Computed values

1. wurtzite CdS, Ba incorporated on the Cd sublattice (Ba_Cd): DD-RSH-CAM (+/0) CTL above the VBM 0.15 eV, (+/0) CTL below the CBM 2.66 eV
2. cubic Al3Sc [Pm-3m], dissolved K, chemical potentials bounded by the elemental phases or spontaneous vacancy formation, competing compounds not considered: RPBE on r2SCAN geometries (remark: the same calculation in r2SCAN missed its lab check) activation energy for Al-vacancy-mediated diffusion at equilibrium under Al-rich conditions, referenced to the most stable site 4.05 eV, equilibrium Ea for Al-vacancy-assisted diffusion from the ground-state site, Sc-rich 1.54 eV
3. fluorinated wurtzite ZnO(10-10), with 11.9 F per nm², ligand transfer F* + B(NMe2)3 → NMe2* + BF(NMe2)2, which hands NMe2 to a top Zn atom (originally bonded to 4 F and 1 O), 1.34 nm² cell: r2SCAN+rVV10 (remark: other bonds change too; the product has a lower form; the surface is metastable, as it has a lower form) difference in zero-point vibrational energy between the separated products and the separated reactants 0.02 eV
4. wurtzite BeO [P63mc], Ce on Be's site, in the growth that favours it most, with chemical potentials relative to the elements of -0.45 eV for Ce and -0.13 eV for Be: r2SCAN with HSE06 band edges (remark: not checked against measurements) energy of formation for net charge +1 with the electron chemical potential at the VBM 1.19 eV, energy of formation for net charge 0 with the electron chemical potential at the VBM 8.52 eV, energy of formation for net charge -1 with the electron chemical potential at the VBM 17.01 eV, energy of formation for net charge -2 with the electron chemical potential at the VBM 25.85 eV, energy of formation for net charge -3 with the electron chemical potential at the VBM 34.86 eV, ΔHf (EF = E_VBM + Eg/2) 5.97 eV
5. vacancy on an O site near the interface of SiO2 with polar-face 4H-SiC (structure model 3), 1.9 Å into the amorphous SiO2 from interface 1, the Si face, (0001), of 4H-SiC against SiO2, total charge 0, reaction: Si-Si + H2 → Si-H + H-Si: r2SCAN + transition-state theory with a kT/h prefactor (remark: one path at one site in one model; the reactants have a lower arrangement; not checked against measurements) common logarithm of the forward rate coefficient in s⁻¹, with zero-point correction, at 125 °C -9.4, common logarithm of the forward rate coefficient in s⁻¹, with zero-point correction, at 400 °C -0.1
6. GB diffusion of O in the Σ5 (210)[001] symmetric tilt GB of fcc Ag: DFT-PBEsol (remark: the same calculation in r2SCAN missed its lab check) Q ∥ [001] (incl. any defect formation) 0.25 eV, Q ∥ [1-20] (incl. any defect formation) 0.33 eV, activation energy in the easiest direction minus the bulk value -0.22 eV, activation energy in the easiest direction minus the bulk value, plus the segregation energy -1.02 eV
7. monoclinic InGaZnO4 [P2/m], complex formed by F at an interstitial site and Li incorporated on the Zn sublattice (F_i–Li_Zn), cation-ordered structure, total magnetic moment 3 μB for q = +1 and 2 μB for q = 0, metastable configuration at q = 0: DD-r2SCAN + one-dimensional multiphonon theory with HSE06 coupling (remark: the same atoms are lower as another defect; from an extrapolated curve; such values missed their lab check badly, and real capture can be far faster) hole trapping cross-section at 300 K, direct multiphonon mechanism, trap charge 0 before capture 1.9e-14 cm²
8. AlN, complex formed by O incorporated on the N sublattice and Ge incorporated on the Al sublattice (O_N–Ge_Al), charge -1, spin 1/2, about C1 symmetry, nucleus: Ge with 2 N at 1.98 to 2.02 Å, part of the defect and with the most spin: r2SCAN on HSE06 geometries (remark: this charge is never the stable one; the isotropic part lacks core polarization) a_iso(⁷³Ge) 17.0 MHz, b(⁷³Ge) (hyperfine tensor with A∥ = a + 2b) -19.8 MHz
9. O vacancy with added H and OH near the interface of GeO2 on Ge(001), within non-crystalline GeO2, 0.4 Å from interface no. 1: DFT-HSE06 (remark: one site in one model; shallow levels aren't counted; a lower structure may be missing) q for all EF within the Ge band gap 0.00 e
10. GeS2 glass, reaction Ge-S + HCl → Ge-Cl + H-S of one molecule with one Ge-S bond, single site chosen for a low-energy product: bond length 2.14 Å, Ge under attack with 3 S neighbors, departing S with 2 Ge neighbors and a bond angle of 104°: r2SCAN+rVV10 (remark: this method missed its lab check on reaction energies; a learned potential made the glass; the molecule splits at another bond first; the attacked bond doesn't fully break) free energy change of the reaction at 25 °C with every gaseous species at 1 bar -0.37 eV, free energy change of the reaction at 400 °C with every gaseous species at 1 bar 0.21 eV, free energy change of the reaction at 900 °C with every gaseous species at 1 bar 0.95 eV
11. reaction N2* → 2 N* on Al/Cu-terminated θ-CuAl2(101): rev-vdW-DF2 d(N–N) at the saddle point for the bond being cleaved 1.86 angstrom, ν‡ (magnitude of the imaginary frequency, fixed slab) 384 cm-1, total net Bader charge of the adsorbed species in the TS geometry -3.52 e, zero-point energy correction to the forward activation energy -0.02 eV
12. reaction Co(tmeda)(C2H5)Cl* → Co(tmeda)(C2H4)Cl* + H* on Co(0001), tmeda: tetramethylethylenediamine: RPBE//rev-vdW-DF2 (remark: this method puts whole depositions too far uphill; a bond is so stretched that an adsorbate may be little more than its pieces) reaction energy relative to isolated adsorbed species, without coadsorbate interactions 0.18 eV